Simulation summary

1. cubic ZrRhZnAl in F-43m, #216: DFT (r2SCAN) colour CIELAB (L*) 74, colour CIELAB (a*) 2, colour CIELAB (b*) -5, colour CIELAB (C*) 5
2. tetragonal CeIr2Sn2 in P4/nmm, #129: DFT (r2SCAN) states at the Fermi level 0.53 per eV per atom